Calculated properties

r2SCAN gives the (101̄0) surface of Zr₂CAs (P6₃/mmc) a surface energy of 1.41 J/m². r²SCAN+U gives the (21-30) surface of Li2Co3NbO8 (P63mc) (no spin) a surface energy of 1.42 J/m². r²SCAN+rVV10 predicts that the (110) surface of MgHg2ZnTe4 (I-4) has a surface energy of 0.35 J/m². r2SCAN predicts that the (101) surface of Sc5Ge4 (Pnma) has a surface energy of 1.27 J/m². r2SCAN predicts that the (110) surface of Ba₃Ge₂B₆O₁₆ (P1̄) (remark: may be polar) has a surface energy of 0.82 J/m². r²SCAN+rVV10 gives the (0001) surface of Sn3Te2Se (P-3m1) a surface energy of 0.37 J/m². r²SCAN+U predicts that the (100) surface of NdFeO3 (Pnma) has a surface energy of 1.31 J/m². r²SCAN+rVV10 gives the (10-10) surface of Ti3AlC2 (P63/mmc) a surface energy of 2.40 J/m². r²SCAN+rVV10 predicts that the (112̄3) surface of Hg₂TeS (R3m) has a surface energy of 0.29 J/m². r²SCAN+rVV10 predicts that the (11-20) surface of MgZnTeS (R3m) has a surface energy of 0.54 J/m². r²SCAN+rVV10 predicts that the (0001) surface of Ca3SnTe4 (R-3m) has a surface energy of 0.42 J/m². r2SCAN predicts that the (022̄1) surface of PrGaO₃ (R3̄c) has a surface energy of 1.40 J/m². r2SCAN gives the (103) surface of Co₂ZnSi (P4/mmm) a surface energy of 1.99 J/m². r2SCAN gives the (111̄) surface of brüggenite (Ca(IO₃)₂·H₂O) (remark: perhaps lowered by a distortion) a surface energy of 0.38 J/m². r²SCAN+rVV10 predicts that the (022̄1) surface of Si₅O(PO₄)₆ (R3̄) (remark: perhaps lowered by a distortion) has a surface energy of 1.48 J/m². r2SCAN gives the (100) surface of Cd₂GeO₄ (Pnma) a surface energy of 0.62 J/m². r²SCAN+rVV10 predicts that the (211) surface of WF₆ (Pnma) has a surface energy of 0.14 J/m². r²SCAN+rVV10 predicts that the (110) surface of SrBi2Nb2O9 (Cmc21) (remark: perhaps lowered by a distortion) has a surface energy of 1.18 J/m². r2SCAN predicts that the (101̄3) surface of Mn₂Fe₃Al₄ (P3̄m1) has a surface energy of 1.71 J/m². r²SCAN+rVV10 predicts that the (312̄) surface of AlICl₂ (C2/m) has a surface energy of 0.11 J/m². r2SCAN gives the (331) surface of HfZr₄O (C2/c) a surface energy of 1.90 J/m². r2SCAN gives the (103) surface of ZrFeCo (Imma) a surface energy of 2.31 J/m². r2SCAN gives the (001) surface of Ti₄NbC₄ (C2/m) a surface energy of 2.41 J/m². r2SCAN predicts that the (01-12) surface of Nb3Mo13 (R-3m) has a surface energy of 2.93 J/m².